Crystal, Symmetry, System, Method, Result
Ca₂ZrTiGe₂O₁₀ (101̄) surface, No. 2, "outermost layer Ca, subsurface O, from the bulk band edges", r2SCAN, valence band maximum below the vacuum level 6.6 eV
Sc₂HfP₃ (101̄) surface, No. 12, "outermost layer Sc₂HfP₃, subsurface Sc₂HfP₃", r2SCAN, Δz of surface P (positive away from the slab center) 0.10 Å; Δz of surface Hf (positive away from the slab center) -0.20 Å; Δz of surface Sc (positive away from the slab center) -0.11 Å